Simulation summary

1. BiScO3/Sr0.5Pb0.5SnO3 on BiScO3(001): a dielectric-dependent hybrid with spin–orbit coupling (remark: this method failed a lab check: barrier for electrons) conduction band offset ΔE_c (positive if lower in BiScO3) -0.397 eV
2. CdSe–Hg0.125Zn0.625Cd0.25S0.1875Te0.8125 heterointerface grown on GaSb(001): HSE06 with spin–orbit coupling conduction band offset ΔE_c (positive if lower in CdSe) 0.660 eV, valence band offset ΔE_v (positive if lower in Hg0.125Zn0.625Cd0.25S0.1875Te0.8125) -0.727 eV, calculated energy gap of CdSe 1.388 eV, calculated energy gap of Hg0.125Zn0.625Cd0.25S0.1875Te0.8125 1.321 eV
3. AgSbO3/KNb0.5Sb0.5O3 on SrTiO3(001): a dielectric-dependent hybrid with spin–orbit coupling (remark: this method failed a lab check: barrier for electrons) conduction band offset ΔE_c (positive if lower in AgSbO3) 2.768 eV
4. Ga0.5625Al0.4375Sb–In0.375Al0.625P0.1875Sb0.8125 heterointerface grown on GaSb(001): HSE06 with spin–orbit coupling conduction band offset ΔE_c (positive if lower in Ga0.5625Al0.4375Sb) 0.048 eV, valence band offset ΔE_v (positive if lower in In0.375Al0.625P0.1875Sb0.8125) 0.160 eV, calculated energy gap of Ga0.5625Al0.4375Sb 1.120 eV, calculated energy gap of In0.375Al0.625P0.1875Sb0.8125 1.327 eV
5. In0.375Al0.4375Ga0.1875As–AlSb0.25As0.75 heterointerface grown on InP(001): HSE06 with spin–orbit coupling conduction band offset ΔE_c (positive if lower in In0.375Al0.4375Ga0.1875As) 0.250 eV, valence band offset ΔE_v (positive if lower in AlSb0.25As0.75) -0.026 eV, calculated energy gap of In0.375Al0.4375Ga0.1875As 1.276 eV, calculated energy gap of AlSb0.25As0.75 1.500 eV
6. In0.3125Ga0.6875As0.5Sb0.5/MgS0.4375Se0.1875Te0.375 on InP(110): HSE06 with spin–orbit coupling (remark: this method failed a lab check: barrier for electrons) conduction band offset ΔE_c (positive if lower in In0.3125Ga0.6875As0.5Sb0.5) 0.731 eV
7. GaP–In0.1875Al0.8125As0.625P0.375 heterointerface grown on GaP0.8125Sb0.1875(001): HSE06 with spin–orbit coupling conduction band offset ΔE_c (positive if lower in GaP) -0.117 eV, valence band offset ΔE_v (positive if lower in In0.1875Al0.8125As0.625P0.375) 0.121 eV, calculated energy gap of GaP 1.857 eV, calculated energy gap of In0.1875Al0.8125As0.625P0.375 1.862 eV
8. InSb0.75As0.25–InSb heterointerface grown on In0.8125Ga0.1875Sb(001): HSE06 with spin–orbit coupling (remark: a layer has next to no gap) conduction band offset ΔE_c (positive if lower in InSb0.75As0.25) 0.312 eV, valence band offset ΔE_v (positive if lower in InSb) -0.122 eV, calculated energy gap of InSb0.75As0.25 -0.090 eV, calculated energy gap of InSb 0.100 eV